{"compound": "C₇H₉NO₂S", "space_group": "P1", "method": "DFT-LDA", "remark": "doubtful", "harmonic average of the effective mass of holes over crystal directions [m0]": 4.142}